DFT results

| formula | symmetry | case | method | result |
|---|---|---|---|---|
| Y2C3N6 | R-3c | +3.6% biaxial strain in the (0001) plane, other dimensions held | DFT-PBEsol | calculated smallest valence-to-conduction band gap at the same k-point 3.872 eV |
| K2BaMnV2O8 | P-3m1 | - | PBEsol+SOC | largest local magnetic moment (spin contribution) 4.391 Bohr magnetons; maximum magnitude of the site-projected orbital moment 0.001 Bohr magnetons |
| hexagonal Rh3BaGe2 | P6/mmm | - | PET-OMAD-S (machine-learned potential) | softest optical mode frequency at q = 0 (negative if unstable) 55.72 cm-1 |
| monoclinic InLuSr2Te4 | P2/m | - | DFT-HSE06 | calculated electronic band gap 0.39 eV |